DFT results

monoclinic Cu2NiGeO5 (space group No. 12); DFT (LDA); total magnetic moment per atom: 0.2 μB/atom